Compound & Symmetry & System & Functional & Remark & Result \\
\hline
Os2Al3 & I4/mmm & - & r2SCAN meta-GGA & not checked against measurements & a-axis Drude plasma energy squared 25.8 eV²; cc component of the squared intraband plasma frequency, (ħω_p,cc)² 6.50 eV² \\
Au3In & Pmmn & with the a axis shorter than b & r2SCAN meta-GGA & not checked against measurements & a-axis Drude plasma energy squared 82.1 eV²; (ħω_p,b)² 67.3 eV²; cc component of the squared intraband plasma frequency, (ħω_p,cc)² 59.3 eV² \\
half-Heusler MgAuSn & F-43m & - & DFT (PBEsol) & not checked against measurements & (ħω_p)² 44.0 eV² \\
LiPdIn₂ & Fm-3m & - & r2SCAN + SOC & not checked against measurements & (ħω_p)² 48.0 eV² \\
Ta₃Be₂ & P4/mbm & - & r2SCAN + SOC & not checked against measurements & a-axis Drude plasma energy squared 15.6 eV²; cc component of the squared intraband plasma frequency, (ħω_p,cc)² 32.0 eV² \\
CrB-type NiB & - & - & DFT (PBEsol) & not checked against measurements & a-axis Drude plasma energy squared 17.5 eV²; (ħω_p,b)² 25.4 eV²; cc component of the squared intraband plasma frequency, (ħω_p,cc)² 31.2 eV² \\
AuCu3-type MgPd₃ & - & - & r2SCAN meta-GGA & not checked against measurements & (ħω_p)² 36.9 eV² \\
Cr3Si-type Mo₃Si & - & - & r2SCAN meta-GGA & not checked against measurements & (ħω_p)² 34.3 eV² \\
bcc Mo & - & - & RPBE & not checked against measurements & (ħω_p)² 70.3 eV² \\
Hf₂PbC MAX phase & - & - & r2SCAN + SOC & not checked against measurements & a-axis Drude plasma energy squared 34.4 eV²; cc component of the squared intraband plasma frequency, (ħω_p,cc)² 4.59 eV² \\
A15 Mo3Al & Pm-3n & - & DFT (PBEsol) & not checked against measurements & (ħω_p)² 17.2 eV² \\
Heusler Ni₂ScAl & - & - & r2SCAN meta-GGA & not checked against measurements & (ħω_p)² 29.3 eV² \\
Li₂PdAl & F-43m & - & RPBE & not checked against measurements & (ħω_p)² 52.0 eV² \\
LiAg₂Al & Fm-3m & - & DFT (PBEsol) & not checked against measurements & (ħω_p)² 70.9 eV² \\
CaZn₅ & P6/mmm & - & RPBE & not checked against measurements & a-axis Drude plasma energy squared 33.0 eV²; cc component of the squared intraband plasma frequency, (ħω_p,cc)² 45.1 eV² \\
Ni2In3 & P-3m1 & - & RPBE & not checked against measurements & a-axis Drude plasma energy squared 26.9 eV²; cc component of the squared intraband plasma frequency, (ħω_p,cc)² 16.4 eV² \\
Li₂AuIn & F-43m & - & RPBE & not checked against measurements & (ħω_p)² 50.0 eV² \\
YAu2 & I4/mmm & - & r2SCAN meta-GGA & not checked against measurements & a-axis Drude plasma energy squared 23.0 eV²; cc component of the squared intraband plasma frequency, (ħω_p,cc)² 26.1 eV² \\
alpha-MoSi2 & I4/mmm & - & RPBE & not checked against measurements & a-axis Drude plasma energy squared 4.48 eV²; cc component of the squared intraband plasma frequency, (ħω_p,cc)² 6.93 eV² \\
Heusler ScNi₂Ga & - & - & r2SCAN meta-GGA & not checked against measurements & (ħω_p)² 29.0 eV² \\
Ga & Cmcm & - & r2SCAN meta-GGA & not checked against measurements; the lattice has imaginary phonons at 295 K in one or more functionals & a-axis Drude plasma energy squared 93.2 eV²; (ħω_p,b)² 102 eV²; cc component of the squared intraband plasma frequency, (ħω_p,cc)² 147 eV² \\
WC-type MoP & - & - & DFT (PBEsol) & not checked against measurements & a-axis Drude plasma energy squared 27.7 eV²; cc component of the squared intraband plasma frequency, (ħω_p,cc)² 37.5 eV² \\
Ta₂AlC MAX phase & P6₃/mmc & - & RPBE & not checked against measurements & a-axis Drude plasma energy squared 31.4 eV²; cc component of the squared intraband plasma frequency, (ħω_p,cc)² 6.32 eV² \\
Ag₂ScAl & Fm-3m & - & r2SCAN meta-GGA & not checked against measurements & (ħω_p)² 23.6 eV² \\
CaNi₂P₂ & I4/mmm & - & DFT (PBEsol) & not checked against measurements & a-axis Drude plasma energy squared 18.6 eV²; cc component of the squared intraband plasma frequency, (ħω_p,cc)² 29.0 eV² \\
NiAs-type CuSn & - & - & RPBE & not checked against measurements & a-axis Drude plasma energy squared 67.3 eV²; cc component of the squared intraband plasma frequency, (ħω_p,cc)² 53.4 eV² \\
face-centered cubic Ag & - & - & RPBE & not checked against measurements & (ħω_p)² 77.8 eV² \\
OsAl & Pm-3m & - & RPBE & not checked against measurements & (ħω_p)² 67.9 eV² \\
LaOs₂Si₂ & I4/mmm & - & r2SCAN meta-GGA & not checked against measurements & a-axis Drude plasma energy squared 11.8 eV²; cc component of the squared intraband plasma frequency, (ħω_p,cc)² 29.8 eV² \\
Mg₂Ni₃Si Laves phase & - & - & r2SCAN meta-GGA & not checked against measurements & a-axis Drude plasma energy squared 7.21 eV²; cc component of the squared intraband plasma frequency, (ħω_p,cc)² 28.0 eV² \\
V2AlC MAX phase & P63/mmc & - & r2SCAN meta-GGA & not checked against measurements & a-axis Drude plasma energy squared 22.8 eV²; cc component of the squared intraband plasma frequency, (ħω_p,cc)² 5.18 eV² \\
CsCl-type MgRh & Pm-3m & - & DFT (PBEsol) & not checked against measurements & (ħω_p)² 49.0 eV² \\